crystal, space group, system, method, ΔEf [eV atom⁻¹]
Cr2O5, #63, -, r²SCAN+U+rVV10, -1.65
Ni0.625Mg0.375WO4, #13, random-alloy phase, r²SCAN+U, -2.19